DFT results

- rutile SnO2 (P42/mnm, No. 136): r²SCAN nearest-neighbor O–Sn distance (3 Sn atoms) 2.07 Å, k_stretch(O–Sn) for the 3 nearest Sn atoms 7.8 eV/Å², nearest-neighbor O–O distance 2.62 Å, O–O bond-stretching force constant k (closest O atom) 4.7 eV/Å²